formula	space group	method	mean on site force constant (In) [N/m]	mean on site force constant (Sb) [N/m]	mean on site force constant (S) [N/m]	mean on site force constant (Cl) [N/m]
InSb2S4Cl	C2/m	r²SCAN+rVV10	129	116	112	47